Calculated properties

HSE06 ΔSCF on r2SCAN geometries predicts that an O atom (of a hydroxyl; neighbours Zn at 2.04 Å (which has 4 O), In at 2.10 Å (4 O); H at 0.992 Å; 0.99 Å from the defect) at interstitial H (charge -1; as a hydroxyl; nearest metals Zn at 2.6 Å, Ga at 2.7 Å, In at 2.7 Å, Zn at 2.8 Å and Ga at 2.8 Å) in amorphous InGaZnO4 (remark: a learned potential made the glass; metals trap two of the electrons, and in HSE06 such forms are almost never as stable as charge +1; without the cell's charged background, about 0.2 eV higher per unit of positive charge) has an O 1s BE shift vs. mean O BE of the defect-free film of 0.80 eV.